Al<sub>2</sub>GaPAs<sub>2</sub> (Imm2) was studied in MS2 (remark: doubtful: it includes the strain energy of another functional's geometry), where its ΔE<sub>f</sub> equals -0.5 eV/atom. Within PET-OMAD-S (machine-learned potential), a sheet of As<sub>2</sub>Sb<sub>2</sub>SeTe<sub>5</sub> is found to have a ΔE<sub>f</sub> of 0.0 eV/atom. B<sub>4</sub>NAsSb<sub>2</sub> (R3m) was studied in MACE-MPA-0 (machine-learned potential), where its ΔE<sub>f</sub> equals 0.5 eV/atom. In<sub>2</sub>BSb<sub>3</sub> (P-3m1) was studied in MACE-MPA-0 (machine-learned potential), where its ΔE<sub>f</sub> equals 0.4 eV/atom. Al<sub>3</sub>Ga<sub>3</sub>PSb<sub>5</sub> (P3m1) was studied in DFT-LDA, where its ΔE<sub>f</sub> equals -0.1 eV/atom. Within PET-OMAD-S (machine-learned potential), Cu<sub>2</sub>LiNaTe<sub>2</sub> (P-3m1) is found to have a ΔE<sub>f</sub> of -0.5 eV/atom. hexagonal InNi<sub>2</sub> was studied in DFT (PBEsol), where its ΔE<sub>f</sub> equals 0.0 eV/atom. ScRhLi<sub>2</sub>O<sub>4</sub> (P-3m1) was studied in AM05, where its ΔE<sub>f</sub> equals -2.0 eV/atom. AlNbWN<sub>3</sub> (P-62m) was studied in PET-OMAD-S (machine-learned potential), where its ΔE<sub>f</sub> equals -0.9 eV/atom. AlGa<sub>3</sub>In<sub>2</sub>Sb<sub>6</sub> (Pmm2) was studied in PET-MAD-S 1.6 (machine-learned potential), where its ΔE<sub>f</sub> equals -0.2 eV/atom. Sr3CdFe2O6 (C2/m) was studied in PW91, where its ΔE<sub>f</sub> equals -2.1 eV/atom. Within rev-vdW-DF2, ZnPb<sub>3</sub>O<sub>4</sub> (Cm) is found to have a ΔE<sub>f</sub> of -1.1 eV/atom.